DFT results

We ran WC on NiRhPdGa in F-43m, No. 216 (ε_biax = +2% in the (001) plane) and found that its net magnetic moment μ is 0.20 μ_B/atom.
We ran DFT-PBEsol on Fe3Ir2Pt4Ni3 in P2/m, No. 10 and found that its net magnetic moment μ is 1.15 μ_B/atom.
We ran PBEsol+U on CsMnI3 (cesium manganese triiodide) in Pm-3m, No. 221 and found that its net magnetic moment μ is 0.00 μ_B/atom.
We ran DFT-PBEsol on TiCr2AlC2 (chromium titanium aluminium carbide) in P6_3/mmc, No. 194 and found that its net magnetic moment μ is 0.23 μ_B/atom.
We ran DFT-PBEsol on FePb4 in P4/mcc (on the lattice of FeSn4) and found that its net magnetic moment μ is 0.26 μ_B/atom.
When Gd2B3C2 in Cmmm, No. 65 is calculated with HSEsol, the net magnetic moment μ is 2.06 μ_B/atom.
When VFe8 in I4/mmm (-1.5% biaxial strain in the (001) plane) is calculated with DFT (r2SCAN) (remark: doubtful), the net magnetic moment μ is 1.92 μ_B/atom.
We ran hybrid DFT (HSE06) on SrFe2Se6 in P-31m, No. 162 and found that its net magnetic moment μ is 0.51 μ_B/atom.